Computed values

When a C atom (bonded to 3 H and Pt, and to Ru of the surface) of intact adsorbed Pt(MeCp)Me3 on (0001) face of ruthenium with 25% of its hcp hollows filled by oxygen in a 2×2 superstructure (surface coverage 0.99 nm⁻²) is calculated with r2SCAN ΔSCF on r2SCAN+rVV10 geometries (remark: its lab check passed, but had no case like this; partly dissociated, with a bond stretched by over 18%), the EB(C 1s) (EF = 0, calibrated to one experimental line) is 283.70 eV.
We ran r2SCAN ΔSCF on r2SCAN+rVV10 geometries on a surface C atom (bonded to 3 H, and to C of the adsorbate; 0.5 Å above the adsorbate-free surface's top heavy atom) beside reacted CO (turned into C2H3O (with CH3 from the slab, on Si)) on CH₃-functionalized α-cristobalite SiO₂(101) with 4.9 Si–CH₃ sites/nm² (surface coverage 0.61 nm⁻²) (remark: its lab check passed, but had no case like this; other products may be lower) and found that its C 1s binding energy (referenced to the vacuum level of the adsorbate-free surface, calibrated to one measured line) is 289.91 eV.
When a C atom (in C8H23HfN4; bonded to 2 H and N, and to 3 W of the surface) of reacted Hf(NMe2)4 (split into C8H23HfN4 (on W) and H (on W)) on adsorbate-free W(110) (surface coverage 0.88 nm⁻²) is calculated with RPBE ΔSCF on r2SCAN+rVV10 geometries (remark: its lab check passed, but had no case like this; other products may be lower), the EB(C 1s) (EF = 0, calibrated to one experimental line) is 285.47 eV.
When a C atom (bonded to 2 H and 2 C) of intact adsorbed CpH on bare CoSi₂(111) slab whose topmost trilayer is Si–Co–Si (surface coverage 0.91 nm⁻²) is calculated with r2SCAN ΔSCF on r2SCAN+rVV10 geometries (remark: its lab check passed, but had no case like this), the EB(C 1s) (EF = 0, calibrated to one experimental line) is 284.28 eV.